First-principles data

We ran PET-OMat-S (machine-learned potential) on neutral interstitial Si in CaLaGaSi (Amm2) (relative to the pure elements, supercell of 28 atoms) and found that its E_f is 1.03 eV. When a Cu atom occupying a Ni lattice site in ScRhNi₄ (F-43m) (substitution level 1/16) is calculated with HSE03 (remark: doubtful: the cells may be in different spin or electronic states, so their differences needn't come from the stated change), the DOS near EF (about ±0.4 eV) is 0.479 states/eV per atom, the degree of spin polarisation around EF is -48.31 %, the net spin magnetisation per cell is 11.92 μB and the highest spin moment of any atom is 0.885 μB. When the (010) surface of Ti₃Nb (Amm2) (d_slab = 4.7 Å) is calculated with r²SCAN, the specific surface energy is 1.93 J/m2. We ran rev-vdW-DF2 on orthorhombic platinum silicide (Pnma) and found that its DOS near EF (about ±0.4 eV) is 0.253 states/eV per atom. When a neutral F vacancy in MnHfF₆ (Fm-3m) (supercell of 32 atoms) is calculated with r²SCAN, the net spin magnetisation per cell is 19 μB and the highest spin moment of any atom is 4.449 μB. When TiRuPtSn (Imm2) is calculated with r²SCAN, the GH is 80.91 GPa, the Hill-averaged Young's modulus is 214.9 GPa, the Poisson's ratio (Hill) is 0.328, the polycrystalline longitudinal sound velocity is 5.112 km s⁻¹, the transverse acoustic velocity vT in polycrystalline form is 2.586 km s⁻¹ and the elastic Debye temperature θD is 343.4 K. We ran r²SCAN on a Ni atom occupying a Pt lattice site in Pt₂B (P6₃/mmc) (substitution level 1/16) and found that its substitution energy is 0.18 eV. We ran MACE-MPA-0 (machine-learned potential) on BaPtZn (P-6m2) and found that its E_f is -0.65 eV per atom.